DFT results

K2SO3 [P-3m1, No. 164], point defect N_O, 1 in 18 | LDA | M_tot per cell 1 Bohr magnetons | largest atomic spin magnetic moment 0.357 Bohr magnetons
In2S(10-10) slab [P31m, No. 157], 11.4 Å film | r²SCAN | E_vac − E_CBM 4.12 eV
PtNbS2Te2 [P1, No. 1] | rev-vdW-DF2 (remark: doubtful: it relaxed to a cell whose proportions differ from the given one's by over 8%) | average DOS within approximately ±0.4 eV of the Fermi level 0.557 states/eV per atom
GaRuMg(110) slab [I4mm, No. 107], 6.7 Å film | GGA-PBEsol | work function φ 4.22 eV